With HSE06, we obtain for a Si dangling bond back-bonded to two C and one O near the SiO2/3C-SiC(001) interface (0.8 Å into the 3C-SiC from interface 2) (remark: one site in one model) an integrated spin density in charge state -1 of 0.00 μB, a closest-neighbor bond length of the Si atom, to O, charge state -1 of 1.729 angstrom and an IAO atomic charge of Si for the defect in charge state -1 of 0.75 e.

Calculations on F_{O}–Y_{Zr} in ordered Hf0.5Zr0.5O2 [Pc] (polar orthorhombic phase, Hf and Zr in alternate (001) planes, charge -1, spin 1/2, on the O site with 1 Hf and 2 Zr at a mean 2.11 Å, about C1 symmetry, nucleus: F with 1 Zr at 2.19 Å, 1 Hf at 2.21 Å and 1 Y at 2.34 Å, part of the defect, 2.19 Å from the atom with the most spin) with HSE06 (remark: this charge is never the stable one; in a test radical the isotropic part was over 25% off the all-electron value) yield a smallest-magnitude principal value of the ¹⁹F hyperfine tensor of -14.1 MHz, an intermediate-magnitude principal value of the ¹⁹F hyperfine tensor of 14.6 MHz, a largest-magnitude principal value of the ¹⁹F hyperfine tensor of -14.9 MHz and a core-polarization contribution to the isotropic ¹⁹F hyperfine constant of -2.85 MHz.

Calculations on the aqueous cleavage of the Si-C bond of SiF3-CH2Cl (a cluster model of a low-k film, as made or after a plasma) by OH⁻ (3 additional explicit water molecules, 1 M etchant, associative mechanism) with LC-ωPBE-D3(BJ)/SMD//B3LYP-D4 (remark: this method missed its lab check) yield a Gibbs free energy barrier at 25 °C (largest rise from the reactants or any preceding minimum) of 129.2 kJ mol⁻¹ and a log10 of the pseudo-first-order Eyring rate constant per bond in s⁻¹ at 25 °C and 1 mol/L etchant of -9.8.

Calculations on gaseous Ta(OH)2 (name: dihydroxotantalum) with G0W0@ωB97X-D3(BJ)//ωB97X-D3(BJ) (remark: not checked against measurements; a ground state's spin is unsure) yield an EB of occupied level 1 (numbered from the HOMO, degenerate levels grouped) of 6.8 eV, an EB of occupied level 2 (numbered from the HOMO, degenerate levels grouped) of 7.4 eV, an EB of occupied level 3 (numbered from the HOMO, degenerate levels grouped) of 7.6 eV, an EB of occupied level 4 (numbered from the HOMO, degenerate levels grouped) of 12.3 eV, an EB of occupied level 5 (numbered from the HOMO, degenerate levels grouped) of 13.0 eV and an EB of occupied level 6 (numbered from the HOMO, degenerate levels grouped) of 16.4 eV.

Calculations on a gain peak (mostly the antisymmetric C-H stretch of CH3 bonded to Ga) in the infrared difference spectrum (after less before, reacting groups only, field normal to the surface, 20 cm-1 line width) of the step Hf-O-H* + GaMe3 → Hf-O-GaMe2* + CH4 (earlier: HfCl4 binds at O-H and loses Cl as HCl, then H2O replaces the grafted group's Cl with OH, releasing HCl (three times)) on low-cristobalite SiO2(101) (single-silanol coverage: 4.9 nm⁻²) (A_cell = 1.6 nm²) with r2SCAN+rVV10 (remark: not checked against measurements; the product may have lower forms) yield a height-matched single-line IR intensity gained per simulation cell of 8.6 km/mol.

Calculations on O diffusion along the coincidence interface of Ru(0001) with Si-terminated 3C-SiC(111) (4:3 lattice match, 30° rotation, strains of 1.4% and 1.4% in SiC) with r2SCAN (remark: this method missed its lab check; an idealized interface) yield an energy change on segregation from the lowest-energy site in bulk Ru (negative if energetically favourable) of -2.78 eV.

Calculations on an In atom (bonded to 6 O; 3.51 Å from the defect) at an O vacancy holding two H (charge 0; as two H on metals; the missing O was bonded to 1 In, 2 Ga and 1 Zn; nearest metals Ga at 2.0 Å, Ga at 2.2 Å, In at 2.3 Å, Zn at 2.8 Å and Ga at 3.4 Å) in a-InGaZnO (In:Ga:Zn = 2:3:1) with HSE06 on r2SCAN geometries (remark: such values missed their lab check, which had only other elements; a learned potential made the glass) yield a ¹¹⁵In C_Q of -282 MHz.

Calculations on solute Pd atoms in divanadium nitride [P-31m] (chemical-potential range limited by precipitation of the pure elements or by vacancies forming spontaneously, without other compounds as competing phases) with r2SCAN (remark: this method missed its lab check) yield an equilibrium Ea for V-vacancy-assisted diffusion from the ground-state site, V-rich of 5.05 eV and an equilibrium activation energy Q for diffusion via V vacancies in the N-rich limit, measured from its lowest-energy site of 3.41 eV.